BaSrRu2O6 [Imm2] ((001) in-plane biaxial strain of +2%) was studied in DFT (LDA) (remark: doubtful), where its density of electronic states g(E) within roughly 0.2 eV on either side of the Fermi level equals 0.713 states/eV per atom and its E_strain equals 8.433 meV/atom.
rock-salt HfC [Fm-3m] was studied in DFT-r2SCAN (remark: doubtful: it includes the strain energy of another functional's geometry), where its ΔEf equals -1.2 eV atom⁻¹. When it is measured, the formation enthalpy is -219 kJ/mol, or -1.13 eV/atom (NaCl type).